{"compound": "V3AlN", "space_group": "No. 63", "system": "on the lattice of V3GaN", "method": "r²SCAN+rVV10", "DOS within ~0.2 eV of EF [states/eV per atom]": 0.764}